Calculated properties

| Crystal | Space group | System | Method | Remark | Result |
|---|---|---|---|---|---|
| NbWSe<sub>4</sub> | Cm, No. 8 | two-dimensional (2D) nanosheet, 2-layer-thick film | rev-vdW-DF2 | - | DOS within ~0.2 eV of E<sub>F</sub> 0.568 states/eV per atom |
| Co<sub>2</sub>PtNi<sub>2</sub>(11-20) surface | R3m, No. 160 | 6.4-Å-thick slab | DFT (PBEsol) | - | DOS within ~0.2 eV of E<sub>F</sub> 1.386 states/eV per atom; spin polarization around the Fermi energy -69.47 %; maximum spin magnetic moment on a single atom 1.936 μB |
| MgCd<sub>2</sub>Zn<sub>3</sub>O<sub>6</sub>(10-10) surface | P31m, No. 157 | 10.2-Å-thick slab | r²SCAN+D4 | - | calculated lowest direct band-gap energy E<sub>dir</sub> 1.506 eV |
| lanthanum tritelluride | - | neutral La vacancy in a sheet, 32-site supercell | DFT (PBEsol) | - | DOS within ~0.4 eV of E<sub>F</sub> 0.794 states/eV per atom |
| CoNiSi4 | R-3m | neutral Ni vacancy, 24-atom cell, from the pure elements | DFT (PBEsol) | - | E<sub>form</sub> 2.84 eV |
| In<sub>3</sub>GaTeSe<sub>3</sub> | P3m1, No. 156 | - | PBE+D3(BJ) | - | a-axis lattice constant 4.040 Å; lattice parameter c 16.54 Å |
| Pb2ZnO3 | P4mm | In substituting for Pb (site 3 of 4), 25% In | SCAN | - | M<sub>tot</sub> per cell 0.972 μB; maximum spin magnetic moment on a single atom 0.265 μB |
| rutile-type chromium dioxide(001) surface | - | 7.2-Å-thick slab | DFT (PBEsol) | - | γ<sub>surf</sub> 1.79 J/m2 |
| marcasite-type osmium diphosphide(010) surface | - | 14.7-Å-thick slab | DFT (PBE) | - | electron affinity χ 4.87 eV |
| Ca | - | (110) film, about 14 Å thick, with Ba for the outermost Ca | AM05 | - | workfunction 2.25 eV |
| Sr<sub>2</sub>CuO<sub>2</sub>I<sub>2</sub> | I4/mmm, No. 139 | two-dimensional (2D) nanosheet, 3-layer-thick film | PBE+D3(BJ) | doubtful | DOS within ~0.2 eV of E<sub>F</sub> 0.149 states/eV per atom |
| gallium antimonide | I-4m2, No. 119 | - | DFT (PBE) | - | DOS within ~0.2 eV of E<sub>F</sub> 0.404 states/eV per atom; ⟨v<sub>F</sub>⟩ 11.86 10⁵ m/s |